Simulation summary

Formula	Space group	Theory	Remark	Result
Al3 P4 S12 Sc1 Se4	No. 1	hybrid DFT (HSE06)	-	onset of strong absorption (10 per μm) 3.723 eV; reflectance at 589 nm 17.41 %; refractive index at 589 nm 2.432; extinction coefficient at 589 nm 0.000; refractive index at 193 nm 2.338; extinction coefficient at 193 nm 1.558
WIn8	I4/mmm	HSEsol	-	density of states within about 0.2 eV of the Fermi level 0.530 states/eV per atom
ordered PbS0.25Se0.5Te0.25	No. 66	hybrid DFT (HSE06)	doubtful: it includes the strain energy of another functional's geometry	energy relative to the I-4m2 order -8.492 meV/atom
Hf3 Pb1	No. 221	DFT (r2SCAN)	-	reflectance at 589 nm 45.24 %; refractive index at 589 nm 2.242; extinction coefficient at 589 nm 2.422; refractive index at 193 nm 1.603; extinction coefficient at 193 nm 2.698